Simulation summary

With r²SCAN+rVV10, we obtain for C19H15N2P (space group P-1) a mean Bader charge (C) of -0.01 e, a mean Bader charge (H) of 0.08 e, a mean Bader charge (P) of 1.88 e and a mean Bader charge (N) of -1.44 e.
With DFT (r2SCAN), we obtain for Cs3BiSb2O6 (space group P-3m1) a mean Bader charge (Cs) of 0.83 e, a mean Bader charge (Bi) of 2.05 e, a mean Bader charge (Sb) of 1.70 e and a mean Bader charge (O) of -1.32 e.
Calculations on BaPt2CuGa4 intermetallic (space group R-3m) with DFT (r2SCAN) yield a mean Bader charge (Ba) of 1.22 e, a mean Bader charge (Pt) of -1.32 e, a mean Bader charge (Cu) of 0.09 e and a mean Bader charge (Ga) of 0.33 e.
Calculations on LiAlF4 (lithium aluminum fluoride) (space group P2_1/c) with DFT (r2SCAN) yield a mean Bader charge (Li) of 0.92 e, a mean Bader charge (Al) of 2.64 e and a mean Bader charge (F) of -0.89 e.
With DFT (r2SCAN), we obtain for Y3Pt4Al7 (space group C2/m) a mean Bader charge (Y) of 1.72 e, a mean Bader charge (Pt) of -3.60 e and a mean Bader charge (Al) of 1.32 e.
Calculations on Pb2GeF8 (space group C2/m) with DFT (r2SCAN) yield a mean Bader charge (Pb) of 1.66 e, a mean Bader charge (Ge) of 2.81 e and a mean Bader charge (F) of -0.77 e.
With r²SCAN+rVV10, we obtain for C4H6ClN3Zn (space group P21/c) a mean Bader charge (Zn) of 1.23 e, a mean Bader charge (C) of 0.53 e, a mean Bader charge (N) of -1.03 e, a mean Bader charge (H) of 0.07 e and a mean Bader charge (Cl) of -0.68 e.
Calculations on Y2BiO2 (yttrium bismuth oxide) (space group I4/mmm) with DFT (r2SCAN) yield a mean Bader charge (Y) of 2.08 e, a mean Bader charge (Bi) of -1.28 e and a mean Bader charge (O) of -1.44 e.
Calculations on La2PdSn3 intermetallic (space group Cm) with DFT (r2SCAN) yield a mean Bader charge (La) of 1.36 e, a mean Bader charge (Pd) of -1.01 e and a mean Bader charge (Sn) of -0.57 e.
Calculations on CsCd2InCl6 (cesium cadmium indium chloride) (space group Cmcm) with r²SCAN+rVV10 yield a mean Bader charge (Cs) of 0.85 e, a mean Bader charge (Cd) of 1.21 e, a mean Bader charge (In) of 0.82 e and a mean Bader charge (Cl) of -0.68 e.
With DFT (r2SCAN), we obtain for BaSr2CaIn4 intermetallic (space group R-3m) a mean Bader charge (Ba) of 1.06 e, a mean Bader charge (Sr) of 1.28 e, a mean Bader charge (Ca) of 1.33 e and a mean Bader charge (In) of -1.24 e.
With DFT (r2SCAN), we obtain for SrAg2F6 (strontium silver fluoride) (space group P2_1/m) a mean Bader charge (Ag) of 1.27 e, a mean Bader charge (Sr) of 1.73 e and a mean Bader charge (F) of -0.71 e.
With r²SCAN+rVV10, we obtain for LaTe2O5Br (space group I4/mmm) a mean Bader charge (La) of 2.22 e, a mean Bader charge (Te) of 2.37 e, a mean Bader charge (Br) of -0.66 e and a mean Bader charge (O) of -1.26 e.
With DFT (r2SCAN), we obtain for RbK(BH4)2 (space group R-3m) a mean Bader charge (Rb) of 0.86 e, a mean Bader charge (K) of 0.86 e, a mean Bader charge (B) of 1.80 e and a mean Bader charge (H) of -0.67 e.
Calculations on Ti2Nb2Co intermetallic (space group I4/mmm) with DFT (r2SCAN) yield a mean Bader charge (Ti) of 1.06 e, a mean Bader charge (Nb) of -0.37 e and a mean Bader charge (Co) of -1.38 e.
With DFT (r2SCAN), we obtain for LaZnAsO (space group R-3m) a mean Bader charge (La) of 1.99 e, a mean Bader charge (Zn) of 0.58 e, a mean Bader charge (As) of -1.19 e and a mean Bader charge (O) of -1.38 e.
Calculations on MoNi2Pd intermetallic (space group Pmmm) with DFT (r2SCAN) yield a mean Bader charge (Mo) of 0.70 e, a mean Bader charge (Ni) of -0.15 e and a mean Bader charge (Pd) of -0.40 e.
With DFT (r2SCAN), we obtain for Y2Cu2GeSi (space group P-6m2) a mean Bader charge (Y) of 1.74 e, a mean Bader charge (Cu) of -0.56 e, a mean Bader charge (Ge) of -1.21 e and a mean Bader charge (Si) of -1.15 e.
With DFT (r2SCAN), we obtain for V2Co9Pd intermetallic (space group P4/mmm) a mean Bader charge (V) of 1.06 e, a mean Bader charge (Co) of -0.17 e and a mean Bader charge (Pd) of -0.59 e.
Calculations on Ti3Mo2In intermetallic (space group P4/mmm) with DFT (r2SCAN) yield a mean Bader charge (Ti) of 1.09 e, a mean Bader charge (Mo) of -1.22 e and a mean Bader charge (In) of -0.82 e.
Calculations on Ba2ZnTeS5 (space group Cmc2_1) with r²SCAN+rVV10 yield a mean Bader charge (Ba) of 1.48 e, a mean Bader charge (Zn) of 0.91 e, a mean Bader charge (Te) of 1.27 e and a mean Bader charge (S) of -1.03 e.
Calculations on La2RhPt6B (lanthanum rhodium platinum boride) (space group R-3m) with DFT (r2SCAN) yield a mean Bader charge (La) of 1.70 e, a mean Bader charge (Rh) of -0.32 e, a mean Bader charge (Pt) of -0.57 e and a mean Bader charge (B) of 0.35 e.
Calculations on Sr2RhHfO6 (space group Fm-3m) with DFT (r2SCAN) yield a mean Bader charge (Sr) of 1.64 e, a mean Bader charge (Rh) of 1.68 e, a mean Bader charge (Hf) of 2.63 e and a mean Bader charge (O) of -1.27 e.
Calculations on Zr2Pd2Al (space group P4/mbm) with DFT (r2SCAN) yield a mean Bader charge (Zr) of 1.63 e, a mean Bader charge (Pd) of -1.73 e and a mean Bader charge (Al) of 0.19 e.